GaAl₆Sb₇ (I4̄m2, no. 119) by HSE06 => calculated minimum direct energy gap 1.553 eV
Fe₅Al₄Si (P4/mmm, no. 123), +3% biaxial strain parallel to (110) by PET-OMat-S (machine-learned potential) => lowest q = 0 optical phonon frequency ν_opt (minus sign if imaginary) 85.52 1/cm
NbPdGe (P63/mmc) by PBEsol => density of states within about 0.2 eV of the Fermi energy 0.610 states/eV per atom, arithmetic mean of the Voigt and Reuss shear moduli 65.49 GPa, Young's modulus (Voigt–Reuss–Hill average) 176.6 GPa, C11 308.0 GPa, C12 174.8 GPa, C13 134.7 GPa
MgCdHg2Se4 (I-42m) by LDA => V/N 27.4 Å^3/atom
AuGaTe₂ (P1, no. 1), +1% equibiaxial strain in (001), other strain components zero by rVV10 (remark: without LO-TO splitting) => maximum zone-center phonon frequency (no LO-TO splitting) 216 1/cm
YScO₄ (Cm, no. 8) by PET-OMAD-S (machine-learned potential) (remark: without LO-TO splitting) => maximum zone-center phonon frequency (no LO-TO splitting) 894 1/cm
Al₂Si₂O₇ (C2/m, no. 12), cell parameters taken from Sc₂Si₂O₇ by HSE06 => calculated band gap 5.41 eV
CaGeC (P4/nmm, no. 129) by r2SCAN => ρab (phonon-limited, 300 K) 41.87 uOhm cm, c-axis ρe-ph at 300 K 31.99 uOhm cm, λ 0.195, electronic mean free path ℓ at 300 K 11.00 nm
Li₅InO₄ (P2/m, no. 10) by G0W0+BSE => lowest direct exciton binding energy 0.809 eV, lowest bright exciton energy 5.044 eV, refractive index at 589 nm including excitonic effects 1.843
LaAlPAs (R3m, no. 160), cell parameters taken from TlAlPAs by MACE-MPA-0+D3(BJ) (machine-learned potential) => lowest q = 0 optical phonon frequency ν_opt (minus sign if imaginary) -59.78 1/cm
Ba₃Lu₂O₇ (I4/mmm, no. 139), pressurized to 3 GPa by SG4 => calculated band gap 0.00 eV
IrRh₃ (P6̄m2, no. 187) by PBEsol => basal-plane ρλ 4.514 10⁻¹⁶ Ω m², out-of-plane (c-axis) ρλ product 2.919 10⁻¹⁶ Ω m²
In₂GaNAs₂ (I4̄m2, no. 119) by PET-MAD-S 1.6 (machine-learned potential) => V/N 21.8 Å^3/atom
InGaAl₂N₄ (C2/m, no. 12), pressurized to 4 GPa by MGGAC => calculated minimum direct energy gap 3.601 eV
Zn₂ZrTi (P4mm, no. 99) by PET-OMAD-S (machine-learned potential) (remark: without LO-TO splitting) => maximum zone-center phonon frequency (no LO-TO splitting) 238 1/cm
TaMo7 (Cmmm) by r2SCAN => ρ(300 K) 5.1 uOhm cm
Ga₂B₂NAs₃ (Cm, no. 8) by PET-OMAD-S (machine-learned potential) => formation energy 0.10 eV per atom
tungsten trisulfide (Pmma, no. 51) by AM05 (remark: doubtful) => density of states within about 0.4 eV of the Fermi energy 0.276 states/eV per atom
CaRhNiSi₂ (I4̄m2, no. 119) by PBEsol => density of states within about 0.2 eV of the Fermi energy 0.560 states/eV per atom, arithmetic mean of the Voigt and Reuss shear moduli 62.62 GPa, Young's modulus (Voigt–Reuss–Hill average) 160.8 GPa, C11 190.7 GPa, C12 72.17 GPa, C13 99.73 GPa
MgRuIn (Pmmm, no. 47) by HISS => lowest q = 0 optical phonon frequency ν_opt (minus sign if imaginary) 135.3 1/cm
TiNbRu₄Al₂ (P4/mmm, no. 123) by r2SCAN => density 8.752 g/cc, average nearest-neighbor distance 2.639 Å, unit cell dimension a 4.315 Å, c-axis lattice parameter 6.105 Å, mean distance d_avg of the 8 nearest atoms from the Nb site 2.651 Å
ScPb (Cmcm, no. 63) by PET-MAD-S 1.6 (machine-learned potential) => formation energy -0.47 eV per atom
rhombohedral Ca3SiO5 (R3m), +1% uniaxial strain along [0001] by r2SCAN => lowest q = 0 optical phonon frequency ν_opt (minus sign if imaginary) 71.18 1/cm, ε∞ (isotropic average) 3.033, zero-frequency electronic refractive index (directional average) 1.741, birefringence (ne − no) 0.003; vs measured: unstrained Ca3SiO5 (hatrurite, R3m): refractive index 1.718 (at 589 nm, along c), size of the birefringence 0.006 (at 589 nm, approximate value, natural mineral)
K₂SrMg₂S₄ (C2/m, no. 12) by HSE06 => density 2.313 g/cc, average nearest-neighbor distance 2.674 Å, unit cell dimension a 16.13 Å, length of lattice vector b 4.161 Å, c-axis lattice parameter 7.950 Å, β angle of the conventional unit cell 112.8 degrees
Au₄Ag (C2/m, no. 12) by EAM (force field) => V/N 16.9 Å^3/atom
BaTaNbO₆ (Cm, no. 8) by TASK => calculated minimum direct energy gap 4.649 eV
HfVCN (P6̄m2, no. 187), cell parameters taken from HfNbCN by PBEsol (remark: doubtful) => ρ(300 K) 55.9 uOhm cm
CdZrN₂ (R3̄m, no. 166) by r2SCAN => density 7.465 g/cc, average nearest-neighbor distance 2.292 Å, unit cell dimension a 3.319 Å, c-axis lattice parameter 16.21 Å, mean distance d_avg of the 6 nearest atoms from the Zr site 2.235 Å
K2NiF4-type Ca2SiO4 (I4/mmm), +1.5% shear strain between [001] and [100] by MACE-MPA-0 (machine-learned potential) => strain energy per atom 0.874 meV atom⁻¹, shear stress σs 1.698 GPa
AgTl2AlF6 (Fm-3m) by PET-MAD-S 1.6 (machine-learned potential) => V/N 15.2 Å^3/atom
HfTi₂GeC₄ (P3m1, no. 156), cell parameters taken from HfTi₂SiC₄ by HISS+SOC => calculated minimum direct energy gap 1.830 eV
ZrAuAg₄ (P6/mmm, no. 191) by SevenNet-l3i5 (machine-learned potential) (remark: without LO-TO splitting) => maximum zone-center phonon frequency (no LO-TO splitting) 158 1/cm